At the r2SCAN level, PbZnTeO₆ (P321) shows a heat of formation of -1.20 eV atom⁻¹.
At the r2SCAN level, MgZnS2 (P-4m2) shows a heat of formation of -1.30 eV atom⁻¹.
According to r2SCAN+rVV10, Sr₆MgTh₆F₃₀ (R3̄) has a heat of formation of -4.08 eV atom⁻¹.
At the r2SCAN level, Ti₂PbB (Cmcm) shows a heat of formation of -0.37 eV atom⁻¹.
At the r2SCAN level, Bi₂In₁₃Se₂₁ (R3̄) shows a heat of formation of -0.61 eV atom⁻¹.
At the r2SCAN level, AgNiAlBr₆ (R3) shows a heat of formation of -0.88 eV atom⁻¹.
According to r2SCAN, ScZr5C6 (C2/m) has a heat of formation of -0.91 eV atom⁻¹.
At the r2SCAN+rVV10 level, Cs₅Sc₁₂O₈N₈ (P2/m) shows a heat of formation of -2.50 eV atom⁻¹.
According to r2SCAN, Mg2VB5 (R-3m) has a heat of formation of -0.39 eV atom⁻¹.
According to r2SCAN+rVV10, ScGeSe₃ (P3̄1m) has a heat of formation of -1.11 eV atom⁻¹.
At the r2SCAN+rVV10 level, Sn₂SbSe₆ (P3̄1m) shows a heat of formation of -0.35 eV atom⁻¹.
At the r2SCAN level, Ac₂SiSe (I4₁/amd) shows a heat of formation of -1.50 eV atom⁻¹.
According to r2SCAN, Ni3Pt5 (P-3m1) has a heat of formation of -0.09 eV atom⁻¹.
At the r2SCAN level, Ba₂Ac₂GeSe₂S (Pmma) shows a heat of formation of -1.98 eV atom⁻¹.
When TaN (B35 type, P6/mmm) is measured, the formation enthalpy is -59 kcal/mol (298 K). At the revTPSS level, epsilon-TaN (P6̄2m) shows a heat of formation of -1.22 eV atom⁻¹.
At the r2SCAN level, LiNbW3S8 (P63/mmc) shows a heat of formation of -1.09 eV atom⁻¹.
At the r2SCANh level, Mg2Ni2Ta2O9 (P-3c1) shows a heat of formation of -2.68 eV atom⁻¹.
At the r2SCAN level, rhombohedral CuScO₂ shows a heat of formation of -2.60 eV atom⁻¹.
According to r2SCAN+rVV10, In₉Se₈ (P6̄m2) has a heat of formation of -0.53 eV atom⁻¹.
According to r2SCAN, triclinic CaGe₂O₅ has a heat of formation of -2.27 eV atom⁻¹.
According to r2SCAN+rVV10, Ca4Sc7HfZr4AsS23 (P1) has a heat of formation of -2.08 eV atom⁻¹.
At the r2SCAN level, MoSeS (Cm) shows a heat of formation of -0.87 eV atom⁻¹.
At the r2SCANh level, GdCu₁₈In₉Ga₈O₃₆ (P3̄m1) shows a heat of formation of -1.45 eV atom⁻¹.
At the PBEsol level, ThTiO₄ (I4₁/a) shows a heat of formation of -3.51 eV atom⁻¹.
According to r2SCAN, AgMg₈Cd₇Te₁₆ (Pm) has a heat of formation of -0.76 eV atom⁻¹.
According to r2SCAN, La₂Be₂SiO₇ (C2/c) has a heat of formation of -3.37 eV atom⁻¹.
At the BEEF-vdW level, CrMnSi₂ (P2₁) shows a heat of formation of -0.35 eV atom⁻¹.
According to r2SCAN+rVV10, RbScTe2 (P63/mmc) has a heat of formation of -1.47 eV atom⁻¹.
According to r2SCAN, Cs₃TiS₃ (P1̄) has a heat of formation of -1.52 eV atom⁻¹.
According to r2SCAN, Ni₄GeSi (Pnma) has a heat of formation of -0.40 eV atom⁻¹.
At the r2SCAN level, Pa₂Ni₉P (Pmmm) shows a heat of formation of -0.50 eV atom⁻¹.
At the r2SCAN level, BaPaTaO₆ (P312) shows a heat of formation of -3.48 eV atom⁻¹.